Calculated properties

Within DFT-r2SCAN, orthorhombic IrScSi (Pnma, #62) is found to have an absolute reflectance anisotropy between polarizations at 633 nm of 5 points, a ⟨ε<sub>2</sub>^inter⟩ (λ = 800–2500 nm) of 18.8, a ⟨σ<sub>abs</sub>⟩/V over the 700–1350 nm band for a small sphere in H₂O of 4.1 μm² per μm³ and a ⟨σ<sub>abs</sub>⟩/V over the 400–700 nm band for a small sphere in H₂O of 10.8 μm² per μm³.

KNa2Cu3Sb2 (R-3m) (temperature: 300, doping: 20) was studied in scattering in proportion to the density of states in r²SCAN, where its Seebeck coefficient α with DOS-proportional scattering at an n-type carrier density of 10²⁰ cm⁻³ and 300 K equals -33 uV/K and its thermopower at p = 10²⁰ cm⁻³ and T = 300 K with a scattering rate proportional to the density of states equals 75 uV/K.

Within DFT-r2SCAN, rhombohedral InFeZnO<sub>4</sub> (R3m, #160) is found to have a formation energy of -1.72 eV/atom.

Within DFT-r2SCAN, La4Pb3 (I-43d) is found to have a ρ<sub>calc</sub> of 7.99 g/cm3, a formation energy with respect to competing phases of -33 meV/atom, a cohesive energy per atom of 4.30 eV/atom and a N(E<sub>F</sub>) of 0.05 per eV per atom.

cubic CdPdMg<sub>2</sub> (Fm-3m, #225) was studied in r²SCAN, for the best-conducting or the mean polarisation, where its E<sub>pl</sub> of the lowest plasmon mode (best-conducting or average polarization) equals 11.11 eV.

Within r²SCAN+rVV10, SiAsH (P21/m) is found to have a ρ<sub>calc</sub> of 2.98 g/cm3, a formation energy with respect to competing phases of 68 meV/atom and a cohesive energy per atom of 3.41 eV/atom.

cubic SnZrF<sub>6</sub> (Fm-3m, #225) was studied in DFT-r2SCAN, where its computed VBM–CBM gap equals 4.64 eV.

Within DFT-r2SCAN, RbTlWO4 (C2/m) (remark: without LO-TO splitting) is found to have a top zone-centre optical mode of 937 cm-1.